Simulation summary

Hf$_{5}$Si$_{3}$/Si(001), with Er segregated at the interface | r2SCAN with HSE06 band edges (remark: this method failed its lab check; 4f levels left out) | Φ$_{Bn}$ 0.29 eV | Φ$_{Bp}$ 0.83 eV
GdVO$_{4}$(100) (I4$_{1}$/amd)/YPO$_{4}$(100) (I4$_{1}$/amd) | r2SCAN+rVV10 | interfacial work of separation 1.70 J/m^2 | minimum interfacial distance 2.27 Å | interface dipole potential step ΔV 0.00 eV
LaC$_{2}$/BAs(001) | r2SCAN with HSE06 band edges (remark: this method failed its lab check) | Φ$_{Bn}$ 1.31 eV | Φ$_{Bp}$ 0.45 eV
Au(001) contact on InP(001) with In replaced by Mg at the interface, 0.72 × 10¹⁴ atoms per square centimeter | r2SCAN (remark: an idealized interface; this method failed its lab check on Si and Ge) | electron Schottky barrier height shift, doped minus undoped 0.09 eV